formula	symmetry	case	theory	remark	result
C3HfSiV3	R3m	-	PBEsol	-	DOS near E_F (about ±0.2 eV) 0.660 states/eV per atom
Hf11Mo intermetallic	Immm	-	HSE12s	-	calculated energy band gap 0.00 eV
Sc4ZrS	C2/c	at 2 GPa	BEEF-vdW	-	atomic volume 22.2 A^3/atom
HgCd3TeSe3	R3m	-	PBE0-1/3	-	atomic volume 30.3 A^3/atom
SrRuAl2 intermetallic	Cmcm	-	PBEsol	-	wavenumber of the lowest-lying optical phonon at the Brillouin zone centre (negative if imaginary) 73.67 cm^-1
hafnium ruthenium iron germanide (HfRuFeGe)	F-43m	at the lattice parameters of TiRuFeGe	HSE06	-	calculated energy band gap 1.33 eV
ordered Al0.625Ga0.375N	C222	+0.75% axial strain in the [100] direction	HSE06	-	effective mass of electrons 0.33 mₑ
YMn3Zn9 intermetallic	C2/m	-	PBEsol	not the ground state	DOS near E_F (about ±0.4 eV) 0.691 states/eV per atom; spin polarisation in the vicinity of the Fermi level -30.30 %; highest spin magnetic moment among all atomic sites 2.776 μB
Br5K2STa	I4mm	-	r²SCAN	doubtful	effective mass of electrons 1.19 mₑ
strontium nickel sulfide (SrNiS3)	P63/mmc	-	AM05	-	DOS near E_F (about ±0.2 eV) 0.487 states/eV per atom
TlPbI2Br	Pmmm	-	WC	-	calculated energy band gap 1.01 eV
iron palladium platinum boride (Fe4PdPtB4)	P4/m	collinear AFM, moments changing sign from one (001) plane to the next	PBEsol	-	DOS near E_F (about ±0.4 eV) 0.875 states/eV per atom; highest spin magnetic moment among all atomic sites 1.868 μB; total energy with respect to the ferromagnetically initialised solution 58.37 meV per Fe atom
Hf2SSe5Ti	P3m1	-	r²SCAN+D3(BJ)	-	atomic volume 23.6 A^3/atom
titanium oxybromide	Pmmn	-	r²SCAN+rVV10	-	DOS near E_F (about ±0.2 eV) 0.543 states/eV per atom
Br2CSe4	Pna21	-	r²SCAN+rVV10	-	calculated energy band gap 1.56 eV
chromium disulfide	-	two-dimensional structure	PBEsol	not the ground state	DOS near E_F (about ±0.2 eV) 0.926 states/eV per atom; spin polarisation in the vicinity of the Fermi level 91.53 %; highest spin magnetic moment among all atomic sites 2.231 μB